Within HLE16, Rb2SCl4Br2 (I4/mmm, no. 139) is found to have an ε∞ (isotropic average) of 2.977, a n_avg (long-wavelength limit, mean over directions) of 1.725 and a birefringence Δn (ne − no) of 0.121.

Within N12, barium gold phosphide (Ba2AuP) (R3m, no. 160) (remark: doubtful) is found to have an ε∞ (isotropic average) of 9.233 and a n_avg (long-wavelength limit, mean over directions) of 3.039.

zinc lead mercury sulfide (Zn3PbHg2S6) (P1, no. 1) was studied in GGA-PBEsol (remark: doubtful), where its ε∞ (isotropic average) equals 7.561 and its n_avg (long-wavelength limit, mean over directions) equals 2.750.

Within GGA-PBEsol, HfZrO2Se2 (Pmm2) (at 6 GPa) (remark: doubtful) is found to have an ε∞ (isotropic average) of 10.97 and a n_avg (long-wavelength limit, mean over directions) of 3.313.